We ran LAK on r2SCAN geometries on an O atom (bonded to 2 In, 1 Ga and 1 Zn; 3.07 Å from the defect) at an O vacancy holding one H (charge -1; as H on metal; the missing O was bonded to 2 In, 1 Ga and 1 Zn; nearest metals In at 1.3 Å, In at 2.1 Å, Ga at 2.3 Å, Zn at 2.7 Å and Ga at 3.4 Å) in amorphous InGaZnO₄ cooled from the melt at 3 K/ps (remark: such values missed their lab check; a learned potential made the glass; metals trap two of the electrons, and in HSE06 such forms are almost never as stable as charge +1) and found that its nuclear quadrupole coupling constant C_Q of ¹⁷O is -2.83 MHz.
We ran transition-state theory with Eckart tunneling on ωB97M-V//ωB97X-D3(BJ) on the reaction of GaF₃ with HCOOH to form Ga(HCOO)F₂ and HF in the gas phase (remark: this method missed its lab check on rates; in ωB97M-V at 300 °C it's limited by collisions, so only an upper bound; overstated, as the saddle lies below the reactants) and found that its log₁₀ reaction probability per collision (100 °C, high-pressure limit) is 0.0, its log₁₀ reaction probability per collision (200 °C, high-pressure limit) is 0.0, its log₁₀ reaction probability per collision (300 °C, high-pressure limit) is -0.1 and its log₁₀ reaction probability per collision (400 °C, high-pressure limit) is -0.3.